DFT results

La2P3Rh4Sn (space group P-4m2) by r²SCAN => resistivity × MFP, worst axis 21.0 ×10⁻¹⁶ Ω m²
Pd2SiTi (space group Cmcm) by r²SCAN => unscreened free-carrier plasma energy ħω_p 3.45 eV, smallest principal Drude plasma energy ħω_p 2.76 eV, lowest plasmon frequency 17.85 eV, solar energy absorption of an opaque layer 43 %, daylight transmission at 10 nm thickness 19 %, spectral width of the indefinite-permittivity range 0.00 eV
NaCePu2Se4 (space group P2/m) by r²SCAN+rVV10 => average Bader volume of Na 9.2 Å^3, average Bader volume of Ce 21.9 Å^3, average Bader volume of Pu 22.5 Å^3, average Bader volume of Se 33.4 Å^3
Ba2Pt3ZnSi4 (space group P-4m2) by r²SCAN => electron occupation of the 5p subshell per barium atom 6.0, Ba 5p-band center vs. E_F (occupied states) -12.84 eV, electron occupation of the 5d subshell per platinum atom 9.0, Pt 5d-band center vs. E_F (occupied states) -3.76 eV, electron occupation of the 3d subshell per zinc atom 10, Zn 3d-band center vs. E_F (occupied states) -7.46 eV
CoGa5Ir4 (space group P4/mmm), iridium-193 Mössbauer spectra by r²SCAN => mean IS (vs. metallic Ir) -1.16 mm/s
GeNi3Y2 (space group R-3m) by r²SCAN => EFG V_zz (Ge) 4.06 ×10²¹ V/m², germanium electric field gradient (EFG) asymmetry parameter 0.00, Ge quadrupolar coupling magnitude 19.2 MHz, frequency of the uppermost Ge NQR line 3.21 MHz
In3Te3I (space group Pnma) by r²SCAN+rVV10 => effective mass of electrons 0.29 m_0
Ag4CuF5 (space group I4/m) by r²SCAN => EFG V_zz (Ag) 4.41 ×10²¹ V/m², silver electric field gradient (EFG) asymmetry parameter 0.73, EFG V_zz (Cu) 25.1 ×10²¹ V/m², copper electric field gradient (EFG) asymmetry parameter 0.01, Cu quadrupolar coupling magnitude 133 MHz, frequency of the uppermost Cu NQR line 66.7 MHz
Ba2Ti3Nb4O18 (space group P21/c) by r²SCAN => energy separation between the two highest valence bands 0.00 eV
CaCuIn3 (space group I4mm) by r²SCAN => reflection dip wavelength λ_dip 540 nm, dip reflectivity R_dip 59 %
BaPd2Sn5 (space group Immm) by r²SCAN => L* 85, CIELAB red-green coordinate a* 0.00, CIELAB yellow-blue coordinate b* 5, CIELAB chroma 5
Al4PdRh5 (space group P4/mmm) by r²SCAN => formation energy from the elements -0.91 eV atom⁻¹
AgAuO2 (space group Pmna) by r²SCAN + spin-orbit coupling => r2SCAN-calculated gap including spin-orbit effects 0.49 eV
Co6FeGa (space group P-6m2) by r²SCAN => net magnetic moment μ 1.64 μB/atom
Ca2CuNi3Sb4 (space group P-4m2) by r²SCAN => density 6.68 g/cc
Cu2GeS2Te2Zn (space group C2) by HSE => calculated bandgap energy 1.02 eV